First-principles data

Si–N bond scission by N(CH3)4⁺/OH⁻ in water for the Si(NH2)2(OH)-NHSiH3 cluster model of silicon nitride (3 further explicit waters, etchant at 1 mol/L, its parts already together, associative path) was studied in ωB97M-V/C-PCM//B3LYP-D4 (remark: this method missed its lab check; the change with temperature is unreliable; ωB97M-V's Si-N barriers are far below those from measured etch rates), where its log10 of the pseudo-first-order Eyring rate constant per bond in s⁻¹ at 80 °C and 1 mol/L preassociated etchant equals 2.8.
Within PBE0-D3(BJ)/SMD//B3LYP-D4, Si–O bond cleavage by aqueous F⁻ in the low-k organosilicate cluster model Si(CH3)(OH)2-OSi(OH)3 (3 further explicit waters, etchant at 1 mol/L, associative path) (remark: this method missed its lab check; the change with temperature is unreliable) is found to have a log10 of the per-bond transition state theory rate in s⁻¹ at 80 °C in 1 M etchant of 1.5.
Within DLPNO-CCSD(T)/CBS//B3LYP-D4 plus ωB97M-V/SMD solvation, Ge–H bond cleavage in Ge(OH)3-H by F⁻ in aqueous solution (3 further explicit waters, etchant at 1 mol/L, associative path) (remark: this method missed its lab check; the change with temperature is unreliable; ωB97M-V's barriers for Ge and SiGe are far above those from measured etch rates) is found to have a log10 of the per-bond transition state theory rate in s⁻¹ at 80 °C in 1 M etchant of -12.6.
the aqueous cleavage of the Si-O bond of Si(CH2Cl)(OH)2-OSiH3 (a cluster model of a low-k film or a silane's monolayer) by acid hydrolysis with H3O⁺ (3 further explicit waters, etchant at 1 mol/L, associative path) was studied in ωB97M-V/C-PCM//B3LYP-D4 (remark: this method missed its lab check; the change with temperature is unreliable; probably too high, as the hydronium must stay beside the bond), where its log10 of the per-bond transition state theory rate in s⁻¹ at 80 °C in 1 M etchant equals -2.6 and its log10 of the per-bond transition state theory rate in s⁻¹ at 160 °C in 1 M etchant equals -1.7.
H3PO4-assisted hydrolysis of the Si–N bond in the silicon nitride cluster model Si(NH2)2(OH)-NHSiH3 in aqueous solution (3 further explicit waters, etchant at 1 mol/L, associative path) was studied in ωB97M-V/C-PCM//B3LYP-D4 (remark: this method missed its lab check; the change with temperature is unreliable; probably overstates the barrier, as another protonated group would leave first; ωB97M-V's Si-N barriers are far below those from measured etch rates), where its log10 of the per-bond transition state theory rate in s⁻¹ at 80 °C in 1 M etchant equals 3.4 and its log10 of the per-bond transition state theory rate in s⁻¹ at 160 °C in 1 M etchant equals 4.9.
the reaction Si(SiH3)(OH)2-SiH3 + H2F3⁻ (Si-Si cleavage, aqueous, Si cluster model) (3 further explicit waters, etchant at 1 mol/L, associative path) was studied in PBE0-D3(BJ)/SMD//B3LYP-D4 (remark: this method missed its lab check; the change with temperature is unreliable), where its log10 of the per-bond transition state theory rate in s⁻¹ at 80 °C in 1 M etchant equals 3.3.
Within PBE0-D3(BJ)/SMD//B3LYP-D4, Ti–N bond cleavage in Ti(OH)3-NHTi(OH)3 (a cluster model of an oxidized titanium nitride surface) by OH⁻ in aqueous solution (3 further explicit waters, etchant at 1 mol/L, hydrolysis) (remark: this method missed its lab check; the change with temperature is unreliable; the metal has fewer neighbors than in many solids, so may react far more easily than its film; the metal may hold too few waters; ωB97M-V's barriers on metals are below measured ones; forms with a further bridge, which can be much lower, were left out) is found to have a log10 of the per-bond transition state theory rate in s⁻¹ at 80 °C in 1 M etchant of 11.7.
Within r²SCAN-D4/SMD//B3LYP-D4, the aqueous cleavage of the Si-N bond of Si(OH)-NH at a corner of the cage Si4(NH)6, whose other corners bear H (a cluster model of silicon nitride) by F⁻ (3 further explicit waters, etchant at 1 mol/L, associative path) (remark: this method missed its lab check; the change with temperature is unreliable; ωB97M-V's Si-N barriers are far below those from measured etch rates) is found to have a log10 of the per-bond transition state theory rate in s⁻¹ at 80 °C in 1 M etchant of 4.8.
Within r²SCAN-D4/SMD//B3LYP-D4, the aqueous cleavage of the Hf-O bond of Hf(OH)3-OAl(OH)2(H2O) (a cluster model of doped or mixed HfO2) by HF (3 further explicit waters, etchant at 1 mol/L, a path on which the metal first binds the new group) (remark: this method missed its lab check; the change with temperature is unreliable; the metal has fewer neighbors than in many solids, so may react far more easily than its film; the metal may hold too few waters; ωB97M-V's barriers on metals are below measured ones; forms with a further bridge, which can be much lower, were left out) is found to have a log10 of the per-bond transition state theory rate in s⁻¹ at 80 °C in 1 M etchant of 5.7.
the GeH3-H + HO2⁻ reaction (Ge–H oxidation in water) (3 further explicit waters, etchant at 1 mol/L, one-step oxidation) was studied in PBE0-D3(BJ)/SMD//B3LYP-D4 (remark: this method missed its lab check; the change with temperature is unreliable; ωB97M-V's barriers for Ge and SiGe are far above those from measured etch rates), where its log10 of the per-bond transition state theory rate in s⁻¹ at 80 °C in 1 M etchant equals -5.2.
Within DLPNO-CCSD(T)/CBS//B3LYP-D4 plus ωB97M-V/SMD solvation, the reaction of water with SiH2(SiH3)-Br (a cluster model for silicon previously etched with a halogen) that breaks the Si-Br bond in aqueous solution (3 further explicit waters, in pure water, associative path) (remark: this method missed its lab check; the change with temperature is unreliable; rough, as its top isn't a saddle) is found to have a log10(k_Eyring/s⁻¹) per bond at 80 °C in pure water of 7.8 and a log10(k_Eyring/s⁻¹) per bond at 160 °C in pure water of 7.5.
Within PBE0-D3(BJ)/SMD//B3LYP-D4, the aqueous cleavage of the Si-O bond of Si(OH)2-O in the ring Si(OH)2O(SiH2O)3 (a cluster model of SiO2) by HF2⁻ (3 further explicit waters, etchant at 1 mol/L, associative path) (remark: this method missed its lab check; the change with temperature is unreliable) is found to have a log10 of the per-bond transition state theory rate in s⁻¹ at 80 °C in 1 M etchant of 3.8.
the attack of H3PO4(aq) that breaks the Si–N bond of Si(NH2)2F-N(SiH3)2 (a cluster representing silicon nitride) (3 further explicit waters, etchant at 1 mol/L, associative path) was studied in ωB97M-V/C-PCM//B3LYP-D4 (remark: this method missed its lab check; the change with temperature is unreliable; probably overstates the barrier, as another protonated group would leave first; ωB97M-V's Si-N barriers are far below those from measured etch rates), where its log10 of the per-bond transition state theory rate in s⁻¹ at 80 °C in 1 M etchant equals 4.4 and its log10 of the per-bond transition state theory rate in s⁻¹ at 160 °C in 1 M etchant equals 5.7.
Within LC-ωPBE-D3(BJ)/SMD//B3LYP-D4, the reaction of HF with Ga(OH)2(H2O)–SbH2 (model compound for GaSb) that cleaves the Ga–Sb linkage in aqueous solution (3 further explicit waters, etchant at 1 mol/L, a path on which the metal first binds the new group) (remark: this method missed its lab check; the change with temperature is unreliable; the metal has fewer neighbors than in many solids, so may react far more easily than its film; the metal may hold too few waters; ωB97M-V's barriers on metals are below measured ones) is found to have a log10 of the per-bond transition state theory rate in s⁻¹ at 80 °C in 1 M etchant of -3.6.
Within ωB97M-V/C-PCM//B3LYP-D4, the aqueous cleavage of the Si-O bond of Si(OH)3-OSO2OH (a cluster model of SiO2 in sulfuric acid) by OH⁻ (3 further explicit waters, etchant at 1 mol/L, associative path) (remark: this method missed its lab check; the change with temperature is unreliable) is found to have a log10 of the per-bond transition state theory rate in s⁻¹ at 80 °C in 1 M etchant of 5.2.
Within PBE0-D3(BJ)/SMD//B3LYP-D4, aqueous-phase scission of the silicon–oxygen bond in Si(OSiH3)(OH)2-OSiH3 (a molecular model for SiO2) by the NH2O⁻ ion (3 further explicit waters, etchant at 1 mol/L, associative path) (remark: this method missed its lab check; the change with temperature is unreliable) is found to have a log10 of the per-bond transition state theory rate in s⁻¹ at 80 °C in 1 M etchant of 2.9.
the aqueous cleavage of the Ge-N bond of Ge(OH)3-NHGeH3 (a cluster model of germanium oxynitride) by HF2⁻ (3 further explicit waters, etchant at 1 mol/L, associative path) was studied in r²SCAN-D4/SMD//B3LYP-D4 (remark: this method missed its lab check; the change with temperature is unreliable), where its log10 of the per-bond transition state theory rate in s⁻¹ at 80 °C in 1 M etchant equals 7.9.
Within ωB97M-V/C-PCM//B3LYP-D4, the aqueous cleavage of the Si-O bond of SiF3-OSi(CH3)3 (a cluster model of a silylated oxide or low-k film) by water (helped by H3PO4) (3 further explicit waters, etchant at 1 mol/L, associative path) (remark: this method missed its lab check; the change with temperature is unreliable) is found to have a log10 of the per-bond transition state theory rate in s⁻¹ at 80 °C in 1 M etchant of 0.3 and a log10 of the per-bond transition state theory rate in s⁻¹ at 160 °C in 1 M etchant of 0.5.
the aqueous oxidation of the Si-H bond of Si(SiH3)(CH3)(OH)-H (a cluster model of silicon with carbon) by HO2⁻ (3 further explicit waters, etchant at 1 mol/L, multistep oxidation) was studied in r²SCAN-D4/SMD//B3LYP-D4 (remark: this method missed its lab check; the change with temperature is unreliable), where its log10 of the per-bond transition state theory rate in s⁻¹ at 80 °C in 1 M etchant equals 7.3.
the Si-O hydrolysis step in acidic wet etching of SiO2 (modeled by the Si(OH)2F-OSiH3 cluster) with aqueous H3O⁺ (1 further explicit water, etchant at 1 mol/L, associative path) was studied in PBE0-D3(BJ)/SMD//B3LYP-D4 (remark: this method missed its lab check; the change with temperature is unreliable; a structure keeps a stray imaginary mode; with so few waters the separated reactants lie too high, so the etchant seems too reactive), where its log10 of the per-bond transition state theory rate in s⁻¹ at 80 °C in 1 M etchant equals -1.0 and its log10 of the per-bond transition state theory rate in s⁻¹ at 160 °C in 1 M etchant equals 0.1.
the aqueous cleavage of the Si-O bond of Si(CH2Cl)(OH)2-OSiH3 (a cluster model of a low-k film or a silane's monolayer) by HF (3 further explicit waters, etchant at 1 mol/L, associative path) was studied in ωB97M-V/C-PCM//B3LYP-D4 (remark: this method missed its lab check; the change with temperature is unreliable), where its log10 of the per-bond transition state theory rate in s⁻¹ at 80 °C in 1 M etchant equals 1.4.
the aqueous cleavage of the Si-O bond of Si(CH(CH3)2)(OH)2-OSiH3 (a cluster model of a low-k film or a silane's monolayer) by water (3 further explicit waters, in pure water, associative path) was studied in PBE0-D3(BJ)/SMD//B3LYP-D4 (remark: this method missed its lab check; the change with temperature is unreliable), where its log10(k_Eyring/s⁻¹) per bond at 80 °C in pure water equals -4.7 and its log10(k_Eyring/s⁻¹) per bond at 160 °C in pure water equals -3.3.
the aqueous oxidation of the Ge-Ge bond of Ge(GeH3)F2-GeH3 (a cluster model of germanium) by H2O2 (3 further explicit waters, etchant at 1 mol/L, multistep oxidation) was studied in PBE0-D3(BJ)/SMD//B3LYP-D4 (remark: this method missed its lab check; the change with temperature is unreliable; ωB97M-V's barriers for Ge and SiGe are far above those from measured etch rates), where its log10 of the per-bond transition state theory rate in s⁻¹ at 80 °C in 1 M etchant equals -4.5.
the hydrolysis of the Si-Si bond in SiHF2-SiH3 (a cluster model of silicon) in aqueous solution (3 further explicit waters, in pure water, associative path) was studied in LC-ωPBE-D3(BJ)/SMD//B3LYP-D4 (remark: this method missed its lab check; the change with temperature is unreliable), where its log10(k_Eyring/s⁻¹) per bond at 80 °C in pure water equals -2.7 and its log10(k_Eyring/s⁻¹) per bond at 160 °C in pure water equals -1.3.
Within PBE0-D3(BJ)/SMD//B3LYP-D4, aqueous-phase scission of the silicon–oxygen bond in Si(OH)F2-OSiH3 (a molecular model for SiO2) by the HF2⁻ ion (no further explicit waters, etchant at 1 mol/L, associative path) (remark: this method missed its lab check; the change with temperature is unreliable; with so few waters the separated reactants lie too high, so the etchant seems too reactive) is found to have a log10 of the per-bond transition state theory rate in s⁻¹ at 80 °C in 1 M etchant of 6.2.
Within r²SCAN-D4/SMD//B3LYP-D4, aqueous-phase scission of the germanium–silicon bond in GeHF2-SiH3 (a molecular model for SiGe) by the OH⁻ ion (3 further explicit waters, etchant at 1 mol/L, associative path) (remark: this method missed its lab check; the change with temperature is unreliable; rough, as its top isn't a saddle; ωB97M-V's barriers for Ge and SiGe are far above those from measured etch rates) is found to have a log10 of the per-bond transition state theory rate in s⁻¹ at 80 °C in 1 M etchant of -6.2.
the Si-Sn oxidation reaction of SiH2(OH)-SnH3 (a molecular model of SiGeSn) with aqueous peroxyacetic acid (3 further explicit waters, etchant at 1 mol/L, multistep oxidation) was studied in r²SCAN-D4/SMD//B3LYP-D4 (remark: this method missed its lab check; the change with temperature is unreliable), where its log10 of the per-bond transition state theory rate in s⁻¹ at 80 °C in 1 M etchant equals 4.0.
Ta–N bond cleavage in TaO(OH)2-NHTaO(OH)2 (a cluster model of an oxidized tantalum nitride surface) by OH⁻ in aqueous solution (3 further explicit waters, etchant at 1 mol/L, hydrolysis) was studied in ωB97M-V/C-PCM//B3LYP-D4 (remark: this method missed its lab check; the change with temperature is unreliable; the metal has fewer neighbors than in many solids, so may react far more easily than its film; the metal may hold too few waters; ωB97M-V's barriers on metals are below measured ones; forms with a further bridge, which can be much lower, were left out), where its log10 of the per-bond transition state theory rate in s⁻¹ at 80 °C in 1 M etchant equals 8.9.
Si-H bond breaking by aqueous OH⁻ etchant on silicon (SiH(SiH3)2-H cluster model) (6 further explicit waters, etchant at 1 mol/L, associative path) was studied in PBE0-D3(BJ)/SMD//B3LYP-D4 (remark: this method missed its lab check; the change with temperature is unreliable), where its log10 of the per-bond transition state theory rate in s⁻¹ at 80 °C in 1 M etchant equals 2.1.
Within r²SCAN-D4/SMD//B3LYP-D4, the attack of OH⁻ on Si(OH)3-CH2SiH3 (a cluster representing SiC or SiCO) with Si–C cleavage in water (6 further explicit waters, etchant at 1 mol/L, associative path) (remark: this method missed its lab check; the change with temperature is unreliable; B3LYP-D4 and ωB97M-V disagree, so the saddle may be misplaced) is found to have a log10 of the per-bond transition state theory rate in s⁻¹ at 80 °C in 1 M etchant of -4.1.
H3PO4-mediated Si–O bond hydrolysis in Si(OSiH3)(OH)F–OSiH3 (SiO2 cluster model) in water (3 further explicit waters, etchant at 1 mol/L, associative path) was studied in ωB97M-V/C-PCM//B3LYP-D4 (remark: this method missed its lab check; the change with temperature is unreliable), where its log10 of the per-bond transition state theory rate in s⁻¹ at 80 °C in 1 M etchant equals 0.6 and its log10 of the per-bond transition state theory rate in s⁻¹ at 160 °C in 1 M etchant equals 0.8.
aqueous-phase scission of the silicon–oxygen bond in Si(OH)3-OSiH3 (a molecular model for SiO2) by the OH⁻ ion (4 further explicit waters, etchant at 1 mol/L, associative path) was studied in PBE0-D3(BJ)/SMD//B3LYP-D4 (remark: this method missed its lab check; the change with temperature is unreliable), where its log10 of the per-bond transition state theory rate in s⁻¹ at 80 °C in 1 M etchant equals 2.3.